Q: What does HSE06 ΔSCF on r²SCAN+rVV10 geometries give for a surface Al atom (bonded to 3 O, and to N of the adsorbate; 0.3 Å above the adsorbate-free surface's top heavy atom) beside intact adsorbed N2H4 on clean α-Al2O3(0001) surface (0.73 nm⁻² coverage)?
A: The core-level Al 2p3/2 binding-energy shift (relative to the substrate's own line) is -0.33 eV.